- Li₇O₂I₃ (#139): MACE-MPA-0 (machine-learned potential) (remark: without LO-TO splitting) highest Γ-point phonon frequency 568 cm-1
- Al₅Nb (#182): GGA-PBEsol bulk elastic modulus 110 GPa